Simulation summary

Calculations on an O atom (of a hydroxyl; neighbours Zn at 2.07 Å (which has 5 O), In at 2.25 Å (4 O), In at 2.27 Å (6 O); H at 0.984 Å; 0.98 Å from the defect) at an O vacancy holding two H (charge +2; as one H on metal and a hydroxyl; the missing O was bonded to 2 In and 2 Zn; nearest metals In at 1.9 Å, Zn at 2.1 Å, Zn at 2.2 Å, Ga at 3.1 Å and In at 3.2 Å) in amorphous In-Ga-Zn oxide (In:Ga:Zn = 1:1:4) with r²SCAN (remark: not checked against measurements; a learned potential made the glass; without the cell's charged background, about 0.2 eV higher per unit of positive charge; with the core hole its sign may differ) yield an initial-state chemical shift of the O 1s binding energy from its mean in the defect-free film of 0.38 eV and an O 1s binding energy shift without final-state effects, relative to the same atom in the absence of the defect of 1.03 eV.